Crystal & Symmetry & System & Method & Remark & Result \\
\hline
Li3 P2 Sb1 Sr3 & P-62m & - & vdW-DF2 & - & hole effective mass (harmonic mean over directions) 0.309 m₀; Voigt–Reuss–Hill shear modulus 25.02 GPa; Young's modulus (Voigt–Reuss–Hill average) 61.19 GPa; C11 59.75 GPa; C12 24.00 GPa \\
Al1 In1 Li2 S4 & I-4 & - & DFT (PBEsol) & - & hole effective mass (harmonic mean over directions) 0.842 m₀; Voigt–Reuss–Hill shear modulus 18.61 GPa; Young's modulus (Voigt–Reuss–Hill average) 48.84 GPa; C11 57.83 GPa; C12 30.94 GPa; C13 38.52 GPa \\
KGaGe & P63/mmc & - & DFT (PBEsol) & doubtful: the gap is so narrow that the bands may be inverted & hole effective mass (harmonic mean over directions) 0.039 m₀ \\
BaZnMgTe3 & Cmcm & - & DFT (r2SCAN) & - & hole effective mass (harmonic mean over directions) 0.376 m₀ \\
P1 Rb2 Sb1 Sn2 & P3m1 & - & DFT (LDA) & - & hole effective mass (harmonic mean over directions) 0.300 m₀ \\
Al2 Ga1 In1 Sb4 & Amm2 & - & HLE17 & doubtful: the gap is so narrow that the bands may be inverted & hole effective mass (harmonic mean over directions) 0.084 m₀ \\
Bi1 H4 P3 Ra4 & R3m & - & rMS-RPBEl & - & hole effective mass (harmonic mean over directions) 0.287 m₀ \\
Sb2 Se5 Sn1 & P1 & - & SCAN+rVV10 & doubtful & hole effective mass (harmonic mean over directions) 1.044 m₀ \\
Al2 Be2 N1 P5 Si2 & P1 & - & DFT (PBEsol) & - & hole effective mass (harmonic mean over directions) 0.503 m₀; Voigt–Reuss–Hill shear modulus 61.94 GPa; Young's modulus (Voigt–Reuss–Hill average) 154.6 GPa; maximum phonon frequency at Γ (simulation cell) 684.2 cm-1; mixing enthalpy with respect to Cc BeAlSiN3 and Cc BeAlSiP3 133.1 meV/atom; ν_VRH 0.248 \\
Ca5Au2O8 & I4/mmm & - & DFT (PBEsol) & - & hole effective mass (harmonic mean over directions) 1.511 m₀; C11 164.8 GPa; C12 168.2 GPa; C13 26.92 GPa; C33 230.9 GPa \\
Sb1 Sc1 Se3 & P21/m & - & hybrid DFT (HSE06) & - & hole effective mass (harmonic mean over directions) 0.381 m₀ \\
MgCd2ZnTe4 & Pmm2 & - & DFT (PBEsol) & - & hole effective mass (harmonic mean over directions) 0.222 m₀; Voigt–Reuss–Hill shear modulus 15.11 GPa; Young's modulus (Voigt–Reuss–Hill average) 40.45 GPa; ν_VRH 0.338; isotropic aggregate V_P 3.417 km s⁻¹; aggregate shear-wave velocity V_S 1.689 km s⁻¹ \\
At1 S1 Y1 & P21/m & - & r2SCAN+D3(BJ)+SOC & - & hole effective mass (harmonic mean over directions) 0.501 m₀ \\
As1 O6 Pb1 V1 & P312 & - & DFT (r2SCAN) & - & hole effective mass (harmonic mean over directions) 0.604 m₀ \\
Zr3Pt3GeSi2 & Imm2 & - & TASK & - & hole effective mass (harmonic mean over directions) 0.403 m₀ \\
Sb3GaSeS3Te2 & Cm & - & rVV10 & - & hole effective mass (harmonic mean over directions) 0.454 m₀; maximum phonon frequency at Γ (simulation cell) 265.0 cm-1; mixing enthalpy with respect to Cm Sb3GaSe4Te2 and Cm Sb3GaS4Te2 -2.880 meV/atom \\
Al1 F4 Ga2 In1 O4 & Amm2 & - & hybrid DFT (HSE06) & doubtful & hole effective mass (harmonic mean over directions) 3.015 m₀ \\
As1 Mg2 P1 Sr1 & P-3m1 & superlattice with 2/2 periodicity & DFT (r2SCAN) & - & hole effective mass (harmonic mean over directions) 0.364 m₀ \\
As2 Cd2 Mg1 & P-3m1 & - & TASK & - & hole effective mass (harmonic mean over directions) 0.372 m₀ \\
Be1 Cd4 Se2 Te3 & Cm & - & DFT (r2SCAN) & - & hole effective mass (harmonic mean over directions) 0.285 m₀ \\
Hg2 In1 Rb1 Se4 & I222 & - & vdW-DF3-opt2 & - & hole effective mass (harmonic mean over directions) 1.328 m₀ \\
NaLa2TaS6 & P21/c & - & r2SCAN+D3(BJ)-ATM & - & hole effective mass (harmonic mean over directions) 0.617 m₀ \\
Br6 Cs2 Mn1 Sr1 & P-3m1 & - & DFT (r2SCAN) & doubtful & hole effective mass (harmonic mean over directions) 2.542 m₀ \\
Ba1 Mn1 O6 Sr1 Te1 & F-43m & - & HSE12s & not the ground state; doubtful & hole effective mass (harmonic mean over directions) 0.684 m₀ \\
Al7 As4 Sb3 & R3m & - & M11-L & - & hole effective mass (harmonic mean over directions) 0.408 m₀ \\
In4 P4 S1 Zn1 & R3m & - & DFT (r2SCAN) & - & hole effective mass (harmonic mean over directions) 0.227 m₀ \\
Al1 P1 S2 Se2 & P1 & - & DFT (r2SCAN) & - & hole effective mass (harmonic mean over directions) 0.956 m₀ \\
Cu2InBSe4 & I-4 & - & SG4 & - & hole effective mass (harmonic mean over directions) 0.195 m₀; Voigt–Reuss–Hill shear modulus 29.54 GPa; Young's modulus (Voigt–Reuss–Hill average) 78.75 GPa; C11 104.0 GPa; C12 62.85 GPa \\
Li3WO3F3 & R3 & - & hybrid DFT (HSE06) & doubtful & hole effective mass (harmonic mean over directions) 3.446 m₀ \\
Ag1 F6 Ga1 Sn1 & P3 & - & r2SCAN+rVV10 & doubtful & hole effective mass (harmonic mean over directions) 4.293 m₀ \\
S6 Sb1 Sc1 Zn2 & R3 & - & DFT (r2SCAN) & - & hole effective mass (harmonic mean over directions) 0.841 m₀; maximum phonon frequency at Γ (simulation cell) 338.1 cm-1 \\
Al2 As2 In1 P1 & I-4m2 & - & mBJ & - & hole effective mass (harmonic mean over directions) 0.304 m₀ \\